compound  space group  case  method  remark  result
GaN  P63mc  ordered alloy with Al on 1 of 6 Ga sites, wurtzite structure, neutral Ga5AlN6 cell of symmetry P31m, in tension along [0001], other stresses relaxed  r2SCAN meta-GGA  -  Ga-N bond length (most elongated bond of this type) under a tensile strain of 0% 1.956 angstrom; Ga-N bond length (most elongated bond of this type) under a tensile strain of 1% 1.966 angstrom; Ga-N bond length (most elongated bond of this type) under a tensile strain of 2.5% 1.983 angstrom; Ga-N bond length (most elongated bond of this type) under a tensile strain of 5% 2.017 angstrom; Ga-N bond length (most elongated bond of this type) under a tensile strain of 7.5% 2.056 angstrom; Ga-N bond length (most elongated bond of this type) under a tensile strain of 10% 2.113 angstrom
(0001) face of beta-Si$_3$N$_4$ bearing 6.0 NH$_2$ and 6.0 NH species per square nanometre  -  surface N atom (bonded to 2 Si, and to Hf of the adsorbate; 1.5 Å below the adsorbate-free surface's top heavy atom) beside the adsorbed product of the step Hf-N-H* + AlCl3 → Hf-N-AlCl2* + HCl (earlier: HfCl4 binds at N-H and loses Cl as HCl, then NH3 replaces the grafted group's Cl with NH2, releasing HCl (three times)), areal coverage of 0.67 per square nanometer  r2SCAN on r2SCAN+rVV10 geometries  the product may have lower forms  ground-state QTAIM charge of N -2.17 e; net Bader charge of the core-ionized nitrogen atom, core-hole charge included -1.64 e
clean TiN(100) surface  -  tetrakis(dimethylamido)hafnium adsorbed on a full inhibitor layer of 3-hexyne (bound by hexyne → C6H9* + ½ H2; 2.8 per nm²), 1.78 nm² periodic slab, gas held at 10 Pa  transition-state theory on r2SCAN+rVV10  not checked against measurements; its electronic state is in doubt; with estimated vibrations  log₁₀ of the equilibrium fractional surface coverage of the undissociated molecule at 250 °C, reactions excluded -9.1
single adsorbed Mo atom on Mo(110) surface-alloyed with Cr to 25% of the top layer  -  -  r2SCAN+rVV10  not checked against measurements; the added element's arrangement is assumed  ΔE$_{hop}$, easy direction 0.823 eV; activation energy for adatom exchange with a surface atom 2.058 eV
Si0.5Ge0.5(100)-(2×1), with one F on each dimer atom  -  etch step (*Ge)2SiF2 + HF(g) → (*Ge)SiF3 + *GeH (HF breaking the Si-Ge back bond; once the site has reacted with 1 F2), at a site where one Si atom starts bonded to F at 1.58, F at 1.59, Ge at 2.37, Ge at 2.37 Å, 1.22 nm² cell  r2SCAN+rVV10  one random arrangement of the alloy  product-state length of the new Si-F bond 1.59 angstrom; product-state length of the new Ge-H bond 1.53 angstrom
SiMe3Cl adsorbed on chlorinated rutile TiO2(110), with 2.6 terminal Cl and 2.6 bridging Cl per nm²  -  adsorbed as the whole molecule, 0.87 per square nanometre  r2SCAN+rVV10  -  shortest Cl(adsorbate)-Ti(surface) bond length 2.82 angstrom; largest Si-Cl bond length change upon adsorption 0.063 angstrom; largest Si-C bond length change upon adsorption -0.012 angstrom
ordered Hf$_{0.5}$Zr$_{0.5}$O$_2$  Pc, monoclinic  phosphorus interstitial, alloy with ordered site occupancies, in the most stable geometry found along its diffusion pathway  DFT (PBEsol)  a rival form or path lies close; not checked against measurements  lowest eigenvalue of the elastic dipole tensor in charge state -1, with the Fermi level at the VBM (positive for lattice expansion) 9.1 eV; intermediate principal value of the force dipole tensor (elastic dipole, positive for dilation of the crystal) in the -1 charge state, E$_F$ at the valence band top 25.1 eV; maximum eigenvalue of the elastic dipole tensor P$_{ij}$ for q = -1 and E$_F$ = E$_{VBM}$ (positive = expansive) 32.3 eV
Lu-doped InGaZnO$_4$ (R3m, 25% of Zn sites substituted, 3.1×10²¹ cm⁻³)  -  crystal with separate Ga and Zn layers, neutral dopants in a periodic supercell, undoped r2SCAN lattice parameters, without SOC  LAK on r2SCAN geometries  not checked against measurements  E$_F$ − E$_{CBM}$ of the pure host at equal electron concentration with a homogeneous compensating background charge 1.961 eV
Si-doped polar orthorhombic Hf$_{0.5}$Zr$_{0.5}$O$_2$ (Pca2₁) with Si on 9.38% of cation sites  -  zero stress, single Zr$_{15}$Hf$_{14}$Si$_3$O$_{64}$ SQS, single domain, axis 1 ∥ long axis, axis 3 ∥ P (fluorite reference)  DFT-LDA  not checked against measurements  elastic stiffness constant C$_{11}$ 355 GPa; elastic stiffness constant C$_{22}$ 380 GPa; elastic stiffness constant C$_{33}$ 380 GPa; elastic stiffness constant C$_{23}$ 138 GPa; elastic stiffness constant C$_{13}$ 122 GPa; elastic stiffness constant C$_{12}$ 148 GPa
GaHI + I⁻ channel of DEA to gaseous GaHI$_2$  -  -  B2GP-PLYP-D3(BJ)//ωB97X-D3(BJ)  not checked against measurements  E$_{th}$ (thermochemical, 0 K) 0.15 eV
P21/c monoclinic phase of HfO$_2$ with N dopants at 3.12% of anion sites and charge-neutralizing O vacancies at 1.56% of sites  -  Hf$_{32}$O$_{61}$N$_2$ supercell in its lowest-energy orientation, clamped to the +2% biaxially strained (001) plane of the polar phase  r2SCAN meta-GGA  not checked against measurements  theoretical bandgap energy (counting any defect levels) 4.01 eV
gas-phase reaction Si(CH2tBu)Cl3 → SiCl3 + CH2tBu  -  -  r2SCAN-D4//PBE0-D3(BJ)  -  bond-breaking enthalpy at 298 K 340.8 kJ/mol
Pt(111) without adsorbates  -  one impact of a neutral 14.3 eV Xe atom, θ$_i$ = 45° from the normal, impact parameters b$_1$ = 0.94 Å and b$_2$ = 1.90 Å (both top-layer Pt), T$_s$ = 0 K, depth = 0 at the topmost host atom, negative above  r2SCAN molecular dynamics  one trajectory, not a mean  net potential-energy increase ΔE$_p$ after 307.9 fs 2.26 eV
F_i defect in amorphous In-Ga-Zn oxide, cation ratio In:Ga:Zn = 5:1:3  -  site-averaged, Fermi level at the conduction band minimum (n-type limit), ½F$_2$ reference  HSE06 hybrid DFT  a learned potential made the glass; not checked against measurements  energy of formation for charge state -1 -2.81 eV
α-cristobalite SiO2(101) with 4.9 single silanols per nm²  -  Hf atom (in C9H16HfN2; bonded to 2 N and 5 C, and to O of the surface) of the adsorbed product of the step O-Hf(C5H5)(NMe2)2* + H → O-Hf(C5H5)(NMe2)(NMeCH2)* + H2 (earlier: HfCp(NMe2)3 binds at O-H and loses NMe2 as HNMe2), coverage 0.61 per nm²  HSE06 ΔSCF on r2SCAN+rVV10 geometries  its lab check passed, but had no case like this; its calibration, in a metal, may not carry over; the product may have lower forms; less sure for a transition metal in a compound  hafnium 4f7/2 ionisation energy referred to the adsorbate-free surface's vacuum level after calibration against a single measured line 21.10 eV
low-density a-InGaZnO$_4$ (ρ = 5.53 g/cm³)  -  Ga atom (neighbours O at 1.77, 1.77 and 1.80 Å; nearest metal In at 3.17 Å; 2.23 Å from the defect) at an O vacancy (charge +2; the missing O was bonded to 2 In, 1 Ga and 1 Zn; nearest metals Ga at 2.2 Å, In at 2.3 Å, In at 2.6 Å, Zn at 3.7 Å and Zn at 3.7 Å)  r2SCAN ΔSCF  not checked against measurements; a learned potential made the glass; includes a lasting rearrangement of the glass; without the cell's charged background, about 0.2 eV higher per unit of positive charge  Ga 2p binding energy relative to the average for gallium in the defect-free film 0.94 eV
an extra Be atom in amorphous Ti42C17N41  -  relaxed from the largest voids, mean over sites  r2SCAN meta-GGA  a learned potential made the glass  magnetic moment on Be at its relaxed site 0.0 μ_B; shortest interatomic distance from Be after relaxation 1.66 angstrom
hafnon (hafnium orthosilicate)  -  hafnium vacancy, total spin moment of 1 μB in the +1 charge state and 0 μB in the 0 charge state  r2SCAN meta-GGA  from an extrapolated curve; such values missed their lab check  reorganisation energy λ for q = +1, starting at the q = 0 equilibrium geometry 0.71 eV; Huang–Rhys factor in charge state +1, starting from the geometry of charge state 0 18
antipolar orthorhombic Pbca Hf$_{0.5}$Zr$_{0.5}$O$_2$  -  ε$_{xx}$ = ε$_{yy}$ = +2% referred to the polar phase's (001) plane, this phase's own lowest-energy orientation, one SQS realization, Hf$_{16}$Zr$_{16}$O$_{64}$  r2SCAN+rVV10  -  crystal volume per cation-sublattice site 33.96 Å^3; mean in-plane stress (tensile positive) 7.7 GPa
AlN (aluminum nitride)  -  indium on the aluminum site, charge 0, atom: N with 3 Al at 1.86 to 1.88 Å and 1 In at 2.09 Å, 2.1 Å from the defect  HSE06 ΔSCF on r2SCAN geometries  such values missed their lab check  N 1s core-level shift relative to the perfect crystal -0.13 eV
amorphous In-Ga oxide (In:Ga = 1:5)  -  In atom (neighbours O at 2.08, 2.11, 2.15, 2.19 and 2.44 Å; nearest metal Ga at 3.15 Å; 4.59 Å from the defect) at an O vacancy (charge +1; the missing O was bonded to 4 Ga; nearest metals Ga at 1.9 Å, Ga at 2.1 Å, Ga at 2.4 Å, Ga at 2.4 Å and Ga at 3.2 Å)  r2SCAN meta-GGA  not checked against measurements; a learned potential made the glass; this method's Ga and In couplings were 30 to 70% too small in two measured radicals; the isotropic part lacks core polarization; this form is never the stable one in HSE06  isotropic hyperfine parameter a for In-115 253 MHz; ¹¹⁵In hyperfine interaction along the principal axis of weakest coupling 249 MHz; ¹¹⁵In hyperfine interaction along the principal axis of second-strongest coupling 249 MHz; ¹¹⁵In hyperfine coupling tensor principal component (largest in magnitude) 261 MHz
In-Ga-O in the amorphous phase (In:Ga at. ratio 1:1)  -  Ga atom (bonded to 4 O; 3.53 Å from the defect) at an O vacancy holding one H (charge -1; as H on metal; the missing O was bonded to 1 In and 2 Ga; nearest metals Ga at 1.9 Å, Ga at 2.1 Å, In at 2.2 Å, In at 3.5 Å and Ga at 3.7 Å)  r2SCAN meta-GGA  not checked against measurements; a learned potential made the glass; metals trap two of the electrons, and in HSE06 such forms are almost never as stable as charge +1; without the cell's charged background, about 0.2 eV higher per unit of positive charge; with the core hole its sign may differ  initial-state contribution to the Ga 1s binding energy shift from the average over Ga atoms in the defect-free film -0.03 eV; initial-state contribution to the Ga 1s binding energy shift, referenced to the same atom with no defect present -0.09 eV
gaseous ZrCl3(OtBu)  -  name: (tert-butoxo)trichlorozirconium  B2GP-PLYP-D3(BJ)//ωB97X-D3(BJ)  not checked against measurements  IP_vert 10.99 eV; adiabatic ionization energy 9.96 eV; VEA 0.04 eV; adiabatic electron affinity (EA_a) 0.85 eV; anion VDE 1.75 eV
the reaction Co(Me-amd)2(g) + 2/3 Si3H8(g) → CoSi2(s) + 2 CH3NC(CH3)NCH2(g) + 11/3 H2(g)  -  Me-amd: N,N'-dimethylacetamidinate  ωB97M-V with measured sublimation enthalpies and rev-vdW-DF2's formation energy of the solid  this method missed its lab check  enthalpy of reaction at 298 K -0.42 eV
Lu$_2$Ni$_{12}$As$_7$  P-6, hexagonal  r2SCAN-relaxed structure  HSE06 + Boltzmann transport with a constant mean free path  the same calculation in r2SCAN missed its lab check; so anisotropic that a polycrystal's value can lie far from the mean  normal Hall coefficient at 295 K (low field along a, negative for n-type conduction) 6.57 ×10⁻¹⁰ m³/C; weak-field ordinary Hall constant at 295 K for a c-axis field (positive if hole-like) 8.45 ×10⁻¹⁰ m³/C; ordinary ⟨R$_H$⟩ (295 K, B → 0, orientation average) 7.20 ×10⁻¹⁰ m³/C
elementary step *AlH$_2$(Me-amd) → *AlH$_2$ + *Me-amd on the Al/Ir termination of IrAl(110)  -  Me-amd: N,N'-dimethylacetamidinate  r2SCAN+rVV10//rev-vdW-DF2  the same calculation in rev-vdW-DF2 missed its lab check; the barrier may be far too high, as the path may not begin at the reactant's lowest pose; DFT didn't follow the whole path  E$_a$,app (from the gas-phase reactant) -2.52 eV
Pt(CO)⁺ formation from gas-phase PtBr(CO) (e⁻ + PtBr(CO) → Pt(CO)⁺ + Br + 2e⁻)  -  -  B2GP-PLYP-D3(BJ)//ωB97X-D3(BJ)  not checked against measurements  E$_{th}$ (thermochemical, 0 K) 11.86 eV
reaction Ru(EtCp)(dmpd)* → Ru(CH3C(CH)CHC(CH2)CH3)(EtCp)* + H* on Ru(0001) precovered with 3.8 NH per nm²  -  1.59 nm² cell, dmpd: 2,4-dimethylpentadienyl  harmonic transition-state theory on RPBE//rev-vdW-DF2  any barrier to entering the layer is left out; may be too fast, as any rise to the separated fragments isn't counted  log10 of the reactive uptake coefficient at 300 °C, excluding site blocking by the layer -27.0
gas-phase dissociative ionization e⁻ + 4-MeC6H4NH2 → C7H8N⁺ (SMILES Cc1ccc([NH])cc1) + H + 2 e⁻  -  parent molecule: 4-methylaniline  ωB97M-V//ωB97X-D3(BJ)  -  E$_{th}$ (thermochemical, 0 K) 11.38 eV
amorphous In-Ga-Zn oxide (In:Ga:Zn = 10:1:1)  -  O atom (bonded to 3 In and 1 Zn; 2.80 Å from the defect) at interstitial H (charge -1; as H on metal; nearest metals Zn at 1.8 Å, In at 2.0 Å, In at 2.1 Å, Zn at 3.2 Å and In at 3.3 Å)  r2SCAN meta-GGA  not checked against measurements; a learned potential made the glass; usually not the lowest form at this charge; without the cell's charged background, about 0.2 eV higher per unit of positive charge; with the core hole its sign may differ  initial-state contribution to the O 1s binding energy shift from the average over O atoms in the defect-free film 0.04 eV; initial-state contribution to the O 1s binding energy shift, referenced to the same atom with no defect present 0.10 eV
gas-phase dissociative ionization e⁻ + Ir(CO)(CNMe) → Ir(CNMe) + CO⁺ + 2 e⁻  -  CNMe: methyl isocyanide  B2GP-PLYP-D3(BJ)//ωB97X-D3(BJ)  not checked against measurements  E$_{th}$ (thermochemical, 0 K) 16.43 eV
gaseous c-C5F10  -  name: decafluorocyclopentane  r2SCAN-D4//ωB97X-D3(BJ)  this method's mean absolute error is over its lab check's limit  IP_vert 11.75 eV; adiabatic electron affinity (EA_a) 1.01 eV